Calculated properties

Task: estimate the optB88-vdW on rev-vdW-DF2 geometries result for an ordered monolayer of the phosphonic acid C10H6F17O3P (R-PO(OH)2 → RPO3H* + H*, R = 1H,1H,2H,2H-perfluorodecyl, H* on a surface anion) on pristine GaN(101̄0) (surface density 2.03 molecules per nm², 1 in each cell) (remark: not checked against measurements; protons moved, so the layer isn't quite the equation's product).
Answer: monolayer formation energy per molecule from the uncoated substrate and the vapor (negative values favorable) -6.38 eV